Simulation summary

PBEsol gives baddeleyite-type TiO2 with 4 Zr for Ti in 8 formula units (one quasi-random cell, stress-free) (remark: not checked against measurements; functionals give different forms of the baddeleyite-type cell; these methods wrongly put other TiO2 phases below rutile; the baddeleyite-type cell's phonons weren't tested) an energy relative to the rutile phase of -114.0 meV per formula unit. PBEsol predicts that Bi-substituted anatase TiO2 with 2 Bi on the Ti sublattice and 1 vacancy on the O sublattice per 8 f.u. (lowest arrangement found, stress-free) (remark: the same calculation in r2SCAN+rVV10 missed its lab check; the anatase cell is probably only metastable; these methods wrongly put other TiO2 phases below rutile) has an energy relative to the rutile phase of -115.0 meV per formula unit. r²SCAN+rVV10 gives Sc-doped brookite TiO2 (2 Sc on Ti sites and 1 oxygen vacancy per 16 f.u.) (lowest arrangement found, stress-free) (remark: this method missed its lab check; the rutile cell can't hold a distortion that may lower it; these methods wrongly put other TiO2 phases below rutile; the brookite cell's phonons weren't tested) an energy relative to the rutile phase of -16.3 meV per formula unit. LDA gives TiO2 (anatase, 8 f.u.) with Zn on 1 of the Ti sites and F on 2 of the O sites (lowest arrangement found, stress-free) (remark: the same calculation in r2SCAN+rVV10 missed its lab check; these methods wrongly put other TiO2 phases below rutile) an energy relative to the rutile phase of 35.4 meV per formula unit. HSE06 on r²SCAN+rVV10 geometries predicts that TiO2 (anatase, 8 f.u.) with In on 2 of the Ti sites and Cl on 2 of the O sites (lowest arrangement found, stress-free) (remark: the same calculation in r2SCAN+rVV10 missed its lab check; the anatase cell is probably only metastable; these methods wrongly put other TiO2 phases below rutile) has an energy relative to the rutile phase of -64.9 meV per formula unit. HSE06 on r²SCAN+rVV10 geometries gives Al-doped α-PbO2-type TiO2 (2 Al_Ti + 1 V_O per 12 f.u.) (lowest arrangement found, stress-free) (remark: the same calculation in r2SCAN+rVV10 missed its lab check; these methods wrongly put other TiO2 phases below rutile; the α-PbO2-type cell's phonons weren't tested) an energy relative to the rutile phase of 22.9 meV per formula unit. PBEsol predicts that anatase TiO2 with 4 interstitial H and 1 Ti vacancy in 16 formula units (lowest arrangement found, stress-free) (remark: the same calculation in r2SCAN+rVV10 missed its lab check; these methods wrongly put other TiO2 phases below rutile) has an energy relative to the rutile phase of -58.7 meV per formula unit. PBEsol gives anatase TiO2 with 4 Si for Ti in 8 formula units (one quasi-random cell, stress-free) (remark: the same calculation in r2SCAN+rVV10 missed its lab check; these methods wrongly put other TiO2 phases below rutile) an energy relative to the rutile phase of 17.6 meV per formula unit. LDA gives the alpha-PbO2-type polymorph of TiO2 with 1 dysprosium and 1 tantalum co-substituted for titanium in every 8 formula units (lowest arrangement found, stress-free) (remark: the same calculation in r2SCAN+rVV10 missed its lab check; the α-PbO2-type cell is partly reconstructed; these methods wrongly put other TiO2 phases below rutile; the α-PbO2-type cell's phonons weren't tested) an energy relative to the rutile phase of -129.3 meV per formula unit. PBEsol predicts that brookite-phase TiO2 with 3 of the Ti sites in 8 formula units occupied by Zr (one quasi-random cell, stress-free) (remark: the same calculation in r2SCAN+rVV10 missed its lab check; the brookite cell is partly reconstructed; these methods wrongly put other TiO2 phases below rutile; the brookite cell's phonons weren't tested) has an energy relative to the rutile phase of -58.2 meV per formula unit. PBEsol gives α-PbO2-type TiO2 with 1 Al for Ti and 1 F for O in 16 formula units (lowest arrangement found, stress-free) (remark: the same calculation in r2SCAN+rVV10 missed its lab check; these methods wrongly put other TiO2 phases below rutile; the α-PbO2-type cell's phonons weren't tested) an energy relative to the rutile phase of -11.9 meV per formula unit. LDA gives brookite-phase TiO2 with 1 of the Ti sites in 16 formula units occupied by Si (stress-free) (remark: the same calculation in r2SCAN+rVV10 missed its lab check; these methods wrongly put other TiO2 phases below rutile; the brookite cell's phonons weren't tested) an energy relative to the rutile phase of -25.4 meV per formula unit. LDA gives TiO2:Sc,Cl (α-PbO2 structure, 2 Sc_Ti and 2 Cl_O per cell of 8 f.u.) (lowest arrangement found, stress-free) (remark: the same calculation in r2SCAN+rVV10 missed its lab check; the α-PbO2-type cell is partly reconstructed; these methods wrongly put other TiO2 phases below rutile; the α-PbO2-type cell's phonons weren't tested) an energy relative to the rutile phase of -8.0 meV per formula unit. HSE06 on r²SCAN+rVV10 geometries predicts that Pb-doped α-PbO2-type TiO2 (1 Pb_Ti + 1 V_O per 16 f.u.) (lowest arrangement found, stress-free) (remark: the same calculation in r2SCAN+rVV10 missed its lab check; the rutile cell is partly reconstructed; the rutile cell can't hold a distortion that may lower it; the α-PbO2-type cell is partly reconstructed; these methods wrongly put other TiO2 phases below rutile; the α-PbO2-type cell's phonons weren't tested) has an energy relative to the rutile phase of -37.0 meV per formula unit. HSE06 on r²SCAN+rVV10 geometries predicts that anatase TiO2 with 1 Zn for Ti and 2 Sb for Ti in 8 formula units (lowest arrangement found, stress-free) (remark: the same calculation in r2SCAN+rVV10 missed its lab check; these methods wrongly put other TiO2 phases below rutile) has an energy relative to the rutile phase of 20.2 meV per formula unit. PBEsol predicts that anatase TiO2 with 2 Sc for Ti and 2 interstitial Li in 8 formula units (lowest arrangement found, stress-free) (remark: the same calculation in r2SCAN+rVV10 missed its lab check; these methods wrongly put other TiO2 phases below rutile) has an energy relative to the rutile phase of -61.7 meV per formula unit. HSE06 on r²SCAN+rVV10 geometries predicts that Y-doped brookite TiO2 (2 Y on Ti sites and 1 oxygen vacancy per 16 f.u.) (lowest arrangement found, stress-free) (remark: the same calculation in r2SCAN+rVV10 missed its lab check; the rutile cell is partly reconstructed; the rutile cell can't hold a distortion that may lower it; the brookite cell is partly reconstructed; these methods wrongly put other TiO2 phases below rutile; the brookite cell's phonons weren't tested) has an energy relative to the rutile phase of -63.1 meV per formula unit. LDA predicts that α-PbO2-type SnO2 (stress-free) (remark: the same calculation in r2SCAN+rVV10 missed its lab check; the α-PbO2-type cell's phonons weren't tested) has an energy relative to the rutile phase of 35.9 meV per formula unit. HSE06 on r²SCAN+rVV10 geometries gives (Al, Sb) co-doped anatase TiO2 (2 Al_Ti + 2 Sb_Ti in 8 f.u.) (lowest arrangement found, stress-free) (remark: the same calculation in r2SCAN+rVV10 missed its lab check; these methods wrongly put other TiO2 phases below rutile) an energy relative to the rutile phase of 61.6 meV per formula unit. HSE06 on r²SCAN+rVV10 geometries predicts that anatase TiO2 with 1 Te for Ti in 16 formula units (stress-free) (remark: the same calculation in r2SCAN+rVV10 missed its lab check; these methods wrongly put other TiO2 phases below rutile) has an energy relative to the rutile phase of -66.0 meV per formula unit. HSE06 on r²SCAN+rVV10 geometries gives anatase-phase TiO2 with 2 Al substituted for Ti and 2 H inserted interstitially in a cell of 8 formula units (lowest arrangement found, stress-free) (remark: the same calculation in r2SCAN+rVV10 missed its lab check; these methods wrongly put other TiO2 phases below rutile) an energy relative to the rutile phase of -36.7 meV per formula unit. r²SCAN+rVV10 predicts that the alpha-PbO2-type polymorph of TiO2 with 1 scandium and 1 tantalum co-substituted for titanium in every 16 formula units (lowest arrangement found, stress-free) (remark: this method missed its lab check; these methods wrongly put other TiO2 phases below rutile; the α-PbO2-type cell's phonons weren't tested) has an energy relative to the rutile phase of -29.5 meV per formula unit. r²SCAN+rVV10 gives the α-PbO2 form of TiO2 co-doped on the Ti sublattice with 1 Al and 1 V per 16 formula units (lowest arrangement found, stress-free) (remark: this method missed its lab check; these methods wrongly put other TiO2 phases below rutile; the α-PbO2-type cell's phonons weren't tested) an energy relative to the rutile phase of -28.1 meV per formula unit. HSE06 on r²SCAN+rVV10 geometries gives brookite-phase TiO2 with 1 of the Ti sites in 8 formula units occupied by Sn (stress-free) (remark: the same calculation in r2SCAN+rVV10 missed its lab check; these methods wrongly put other TiO2 phases below rutile; the brookite cell's phonons weren't tested) an energy relative to the rutile phase of -19.4 meV per formula unit.